DFT results

We ran GGA-PBEsol on SiO2 in C2221 (sheared by +3.6% between the [100] and [010] axes) and found that its energy relative to the unstrained cell is 1.193 meV/atom and its shear stress is 0.792 GPa.

When HgZn2Se2Te in Cm (sheared by +2.25% between the [100] and [010] axes) is calculated with PET-MAD-S 1.6 (machine-learned potential), the energy relative to the unstrained cell is 0.983 meV/atom and the shear stress is 0.511 GPa.

We ran GFN1-xTB (tight binding) on Sn2GeSi in R3m (+3% biaxial strain in the (0001) plane) and found that its energy relative to the unstrained cell is 15.26 meV/atom and its mean in-plane stress, positive in tension is 3.033 GPa.

When Ruddlesden-Popper SnBa2O4 in I4/mmm (uniaxial strain ε = +4.5% along [100]) is calculated with MS1, the energy relative to the unstrained cell is 13.64 meV/atom and the uniaxial stress, positive in tension is 5.905 GPa.

We ran r2SCAN meta-GGA on TiAg4Te4 in I-42m (under biaxial strain of -3% in the (110) plane) and found that its energy relative to the unstrained cell is 11.79 meV/atom and its mean in-plane stress, positive in tension is -2.219 GPa.

When MgO (under biaxial strain of +3.6% in the (110) plane, other dimensions fixed) is calculated with rigid-ion Morse (force field), the energy relative to the unstrained cell is 28.17 meV/atom and the mean in-plane stress, positive in tension is 12.06 GPa.

We ran MACE-MPA-0 (machine-learned potential) on CoB in Pnma (under biaxial strain of -1.5% in the (010) plane) and found that its energy relative to the unstrained cell is 3.856 meV/atom and its mean in-plane stress, positive in tension is -5.569 GPa.

When CuBiO4 in Cmmm (under biaxial strain of +0.5% in the (001) plane) is calculated with PET-OMat-S (machine-learned potential), the energy relative to the unstrained cell is 0.348 meV/atom and the mean in-plane stress, positive in tension is 0.921 GPa.

We ran EAM (force field) on W5Ag in Cmmm (-2% biaxial strain in the (001) plane) and found that its energy relative to the unstrained cell is 19.78 meV/atom and its mean in-plane stress, positive in tension is -10.04 GPa.

When Al2InP2Sb in P3m1 (under biaxial strain of +3.6% in the (0001) plane, other dimensions fixed) is calculated with PET-OMAD-S (machine-learned potential), the energy relative to the unstrained cell is 26.25 meV/atom and the mean in-plane stress, positive in tension is 4.463 GPa.

We ran SevenNet-l3i5 (machine-learned potential) on TiZr3O8 in P-43m (under biaxial strain of +1.6% in the (001) plane, other dimensions fixed) and found that its energy relative to the unstrained cell is 8.134 meV/atom and its mean in-plane stress, positive in tension is 6.967 GPa.

We ran GGA-PBEsol on MgCd4S2Se3 in R3m (-4.5% uniaxial strain along [0001]) and found that its energy relative to the unstrained cell is 10.18 meV/atom and its uniaxial stress, positive in tension is -2.641 GPa.

When alpha-PbO2-type GeO2 (under biaxial strain of -1.5% in the (001) plane) is calculated with rigid-ion Morse (force field), the energy relative to the unstrained cell is 6.421 meV/atom and the mean in-plane stress, positive in tension is -7.608 GPa.

We ran MACE-MPA-0+D3(BJ) (machine-learned potential) on AlGa4P3As2 in R3m (under biaxial strain of -3% in the (10-10) plane) and found that its energy relative to the unstrained cell is 18.67 meV/atom and its mean in-plane stress, positive in tension is -4.753 GPa.

We ran PET-OMat-S (machine-learned potential) on Al2Ga3N4P in Cm (under biaxial strain of +2% in the (010) plane) and found that its energy relative to the unstrained cell is 9.478 meV/atom and its mean in-plane stress, positive in tension is 5.782 GPa.

We ran r2SCAN+D3(BJ) on wurtzite BP in P63mc (uniaxial strain ε = -3.6% along [0001]) and found that its energy relative to the unstrained cell is 24.46 meV/atom and its uniaxial stress, positive in tension is -19.48 GPa.

When rock-salt SnTe in Fm-3m (+1% uniaxial strain along [110]) is calculated with BEEF-vdW, the energy relative to the unstrained cell is 0.504 meV/atom and the uniaxial stress, positive in tension is 0.477 GPa.

When ScInGa2N4 in R-3m (+1.2% biaxial strain in the (0001) plane) is calculated with PET-OMAD-S (machine-learned potential), the energy relative to the unstrained cell is 4.364 meV/atom and the mean in-plane stress, positive in tension is 5.349 GPa.

When Pt10TaHf in C2/m (under biaxial strain of -1% in the (001) plane) is calculated with HSE06 hybrid DFT (remark: doubtful), the energy relative to the unstrained cell is 2.446 meV/atom.

We ran rVV10 on TiSnO3 in P21/m (under biaxial strain of -2.4% in the (010) plane) and found that its energy relative to the unstrained cell is 4.748 meV/atom and its mean in-plane stress, positive in tension is -2.240 GPa.

When Al2InAs3 in Imm2 (under biaxial strain of -1.2% in the (001) plane) is calculated with GGA-PBEsol, the energy relative to the unstrained cell is 2.193 meV/atom and the mean in-plane stress, positive in tension is -1.194 GPa.

We ran GAM on thortveitite-type In2Ge2O7 in C2/m (under biaxial strain of +1.5% in the (001) plane, other dimensions fixed) and found that its energy relative to the unstrained cell is 4.478 meV/atom and its mean in-plane stress, positive in tension is 3.931 GPa.

When anduoite (RuAs2) (uniaxial strain ε = +3% along [001]) is calculated with r2SCAN meta-GGA, the energy relative to the unstrained cell is 9.876 meV/atom and the uniaxial stress, positive in tension is 6.168 GPa.

We ran optB88-vdW on Se4O9 in R-3 (under biaxial strain of -3% in the (0001) plane) and found that its energy relative to the unstrained cell is 14.06 meV/atom and its mean in-plane stress, positive in tension is -6.058 GPa.

We ran GGA-PBEsol on CsRb2KS2 in P-4m2 (+3.6% uniaxial strain along [100], other dimensions held) and found that its energy relative to the unstrained cell is 3.897 meV/atom and its uniaxial stress, positive in tension is 0.888 GPa.

When Al3InSb4 in P3m1 (under biaxial strain of +2% in the (11-20) plane) is calculated with r2SCAN meta-GGA, the energy relative to the unstrained cell is 8.263 meV/atom and the mean in-plane stress, positive in tension is 2.109 GPa.

We ran PET-MAD-S 1.6 (machine-learned potential) on Cu8Ir in I4/mmm (uniaxial strain ε = +1.5% along [110]) and found that its energy relative to the unstrained cell is 0.759 meV/atom and its uniaxial stress, positive in tension is 1.418 GPa.

When La4Se3O4 in Amm2 (under biaxial strain of -2.4% in the (010) plane) is calculated with GGA-PBEsol (remark: doubtful), the energy relative to the unstrained cell is 11.58 meV/atom.

We ran PET-OMAD-S+D3(BJ) (machine-learned potential) on 3R-MoSe2 in R3m (+1.5% uniaxial strain along [11-20]) and found that its energy relative to the unstrained cell is 2.035 meV/atom and its uniaxial stress, positive in tension is 2.386 GPa.

We ran r2SCAN meta-GGA on alpha-GaAgO2 (sheared by +4.5% between the [11-20] and [0001] axes) and found that its energy relative to the unstrained cell is 1.026 meV/atom and its shear stress is 0.616 GPa.

When Ta2O5 in Cmmm (sheared by +2.4% between the [100] and [010] axes) is calculated with PET-MAD-S 1.6+D3(BJ) (machine-learned potential), the energy relative to the unstrained cell is 0.304 meV/atom and the shear stress is 0.289 GPa.

We ran MACE-MPA-0 (machine-learned potential) on MoP2 in Cmc21 (sheared by +2.25% between the [001] and [010] axes) and found that its energy relative to the unstrained cell is 2.832 meV/atom and its shear stress is 2.814 GPa.